Simulation summary

Task: estimate the r2SCAN+rVV10 result for the reaction Ga(CH3)3(g) + H* → Ga(CH3)2* + CH4(g) (exchange with a surface group; the molecule's C atom bonds to the surface group's H atom, and the rest of the molecule stays on the surface) at a surface N atom on H-covered InN(000-1) (H on three top atoms in four, 1.30 nm² cell) (remark: not checked against measurements).
Answer: energy barrier measured from the adsorbed state 1.59 eV, ΔE‡ measured from the infinitely separated reactants -0.28 eV and reverse activation barrier measured from the adsorbed final state 0.74 eV